According to hybrid DFT (HSE06), MgHgZn2Te4 (magnesium mercury zinc telluride) (I-42m, No. 121) has a computed least direct gap of 1.88 eV.
According to r2SCAN+rVV10, GaSiAsO5 (Cmcm, No. 63) has a computed least direct gap of 4.35 eV.
According to hybrid DFT (HSE06), RbLiMnTe2 (I-4m2) has a computed least direct gap of 3.07 eV and a computed band gap with spin-orbit coupling of 2.72 eV.
At the DFT (r2SCAN) level, GaRuO4 (gallium ruthenium oxide) (P2_1/c, No. 14) shows a computed least direct gap of 0.50 eV.
According to hybrid DFT (HSE06), Te2Br (ditellurium bromide) (C2/m, No. 12) has a computed least direct gap of 1.32 eV.
At the hybrid DFT (HSE06) level, CsCd4Fe5S12 (cesium cadmium iron sulfide) (P1, No. 1) shows a computed least direct gap of 2.17 eV.
According to hybrid DFT (HSE06), SbB2O3F3 (P2_1, No. 4) has a computed least direct gap of 6.75 eV.
At the hybrid DFT (HSE06) level, CuHg2AlS4 (I-4) shows a computed least direct gap of 1.34 eV and a computed band gap with spin-orbit coupling of 1.32 eV.
At the r2SCAN+rVV10 level, Y2TaTe5 (P312) shows a computed least direct gap of 0.16 eV.
At the r2SCAN+U level, Cr(OH)Cl2 (C2/c, No. 15) shows a computed least direct gap of 2.80 eV.
At the DFT (r2SCAN) level, Cu2Be2GeO5 (P1, No. 1) shows a computed least direct gap of 0.39 eV.
At the hybrid DFT (HSE06) level, Bi2CoO4 (Fddd) shows a computed least direct gap of 1.88 eV.
According to r2SCAN+rVV10, In2GeS5 (Fddd, No. 70) has a computed least direct gap of 1.62 eV.
According to hybrid DFT (HSE06), the Cs-Au-Bi compound Cs3Au3Bi2 (R-3m, No. 166) has a computed least direct gap of 1.75 eV and a computed band gap with spin-orbit coupling of 1.42 eV.
At the DFT (r2SCAN) level, Ba2HfReN5 (Pnma) shows a computed least direct gap of 1.47 eV.
According to DFT (r2SCAN), SrSb2Te4 (Pnma, No. 62) has a computed least direct gap of 0.62 eV.